[r2SCAN meta-GGA] Mn3CoRh2As3 (Amm2): cell volume per atom = 14 Å3/atom
[r2SCAN meta-GGA] LaAgO (P4/nmm): cell volume per atom = 21 Å3/atom